DFT results

| Formula | Space group | System | Functional | Remark | Result |
|---|---|---|---|---|---|
| hydroxylated monoclinic HfO2(-111), with 2.3 terminal OH and 2.3 bridging OH per nm² | - | band of the O-H stretch of hydrogen-bonded OH bonded to two Hf (the 3rd highest in wavenumber of 3 such; one mode per cell) at the reacting site after the step O-H* + TiCl4 → O-TiCl3* + HCl, 1.3 nm² cell | r2SCAN+rVV10 | such values missed their lab check in r2SCAN+rVV10; the product may have lower forms | harmonic vibrational frequency 3071 1/cm; harmonic wavenumber ν̃ of the deuterated analogue (D instead of H) 2240 1/cm |
| amorphous SiO2 with a surface OH density of 4.1 nm⁻² | - | band of the rock of CH3 bonded to N (mixed with the rock of CH3 bonded to C; the higher in wavenumber of 2 such; 2 modes per cell) at the reacting site before the step (O)2Hf(NEtMe)2* + H2O → (O)2Hf(NEtMe)(OH)* + HNEtMe (earlier: Hf(NEtMe)4 binds at O-H and loses NEtMe as HNEtMe, then the grafted group loses NEtMe as HNEtMe to another O-H), 1.5 nm² supercell | r2SCAN+rVV10 | such values missed their lab check in r2SCAN+rVV10; one small patch, and a learned potential made the glass | intensity-weighted ⟨ν̃_harm⟩ 1236 1/cm |
| beta-Ga2O3 | C2/m | Li on Ga's site next to N on O's site, charge +3, at a 4-fold site of Ga and a 3-fold site of O, C1 symmetry, local vibrational mode: the 2nd highest of 3, mainly a stretch of O-N | DFT (r2SCAN) | its lab check passed, but had no case like this | harmonic frequency 1267 1/cm; harmonic frequency ω with nitrogen-15 substituted for the defect's nitrogen-14 atom 1240 1/cm; ω_harm (¹⁶O→¹⁸O, one O at 1.26 Å from defect N) 1240 1/cm |
| otherwise H-covered Ge(110) | - | band of the bend of GeH bonded to three Ge (2 modes per cell) beside the reacting site before the step SiH4(g) → SiH3* + H* (at two bonded surface atoms (bare Ge and bare Ge)), 1.4 nm² cell | DFT (PBEsol) | - | intensity-weighted ⟨ν̃_harm⟩ 546 1/cm |
| otherwise H-covered Si(111) | - | band of the Si-Si stretch of SiH3 bonded to Si (mixed with the Si-Si stretch of SiH2 bonded to two Si; motion of the slab's own bonds; one mode per cell) at the reacting site after the step Si2H6(g) → Si2H5* + H* (at two neighbouring top atoms (bare Si and bare Si)), 1.2 nm² cell | rev-vdW-DF2 | the product may have lower forms; less sure, as it couples to atoms that were held | harmonic vibrational frequency 384 1/cm |
| fluorinated monoclinic ZrO2(-111), with 18.0 F per nm² | - | band of the Zr-F stretch of F bonded to two Zr (mixed with the antisymmetric Zr-F stretch of F bonded to three Zr; the lower in wavenumber of 2 such; 3 modes per cell), 1.3 nm² cell | r2SCAN+rVV10 | such values missed their lab check in r2SCAN+rVV10; less sure, as it couples to atoms that were held | intensity-weighted ⟨ν̃_harm⟩ 464 1/cm |
| amorphous InGaZnO4 with 6.9 OH per nm² | - | band of the O-H stretch of weakly hydrogen-bonded OH bonded to Ga (one mode per cell) at the reacting site before the step O-H* + O-ZnEt* → (O)2Zn* + C2H6 (earlier: ZnEt2 binds at O-H and loses Et as C2H6), 1.2 nm² cell | rev-vdW-DF2 | such values missed their lab check in r2SCAN+rVV10; one small patch, and a learned potential made the glass | harmonic vibrational frequency 3663 1/cm |
| NH2/NH-terminated β-Si3N4(0001) (6.0 NH2 nm⁻², 6.0 NH nm⁻²) | - | band of the wag of H bonded to two B (mixed with the twist of BH2 bonded to B and N; wag of BH2 bonded to B and N; one mode per cell) at the reacting site after the step N-H* + B2H6 → N-B2H5* + H2, 1.5 nm² supercell | DFT (PBEsol) | such values missed their lab check in r2SCAN+rVV10; the product may have lower forms | harmonic vibrational frequency 1017 1/cm |